Simulation summary

Fe5Pt3Ni4 (Pm), under biaxial strain of -1.2% in the (001) plane | DFT-PBEsol | calculated energy gap: 0.00 eV
Mo2S3Se (P3m1), under biaxial strain of -1.5% in the (0001) plane | PBE+D3(BJ) | electron effective mass m*: 0.51 m0
AgNO3 (R-3c) | DFT-PBEsol | crystal density: 4.439 g/cm3 | mean distance to the closest neighbouring atom: 1.496 Å | a: 5.091 Å | unit cell dimension c: 16.98 Å | average distance from the Ag site to its 6 nearest neighbors: 2.407 Å [experiment: a = 5.168, c = 16.903 Å (calcite type, 423 K); AgNO3 (Pbca): density = 4.35 g/cm³ (298 K)]
Co4GeSi3 (R3), +1.2% shear strain between [0001] and [11-20] | rev-vdW-DF2 | calculated energy gap: 0.00 eV